DFT results

PrThN2 (space group P4/mmm) by DFT-r2SCAN (remark: 4f moments left out) => net spin moment 0.00 μB per atom
monoclinic SnSe3 (space group P2_1/m) by rev-vdW-DF2 => net spin moment 0.00 μB per atom
tetragonal LaBiOS2 by rev-vdW-DF2 => net spin moment 0.00 μB per atom
cubic CoAlSi (space group F-43m) by DFT-r2SCAN => net spin moment 0.00 μB per atom
tetragonal Ce3Ta2N6 (space group I4/mmm) by DFT-r2SCAN (remark: the magnetic order is undecided) => net spin moment 0.28 μB per atom
rhombohedral Zr3C2 (space group R-3m) by OFR2 => net spin moment 0.00 μB per atom
hexagonal Nb3Se4 (space group P6_3/m) by r²SCAN+rVV10 => net spin moment 0.00 μB per atom
trigonal GaSiS3 (space group P-31m) by r²SCAN+rVV10 => net spin moment 0.00 μB per atom
monoclinic In3AlN4 (space group Cm) by DFT-HSE06 => net spin moment 0.00 μB per atom
monoclinic Na6Si2Se7 (space group C2/c) by r²SCAN+rVV10 => net spin moment 0.00 μB per atom
MgBr2 (space group P-3m1) by r²SCAN+rVV10 => net spin moment 0.00 μB per atom
triclinic Pb27Ti2WO33 (space group P1) by r²SCAN+rVV10 (remark: the magnetic order is undecided) => net spin moment 0.02 μB per atom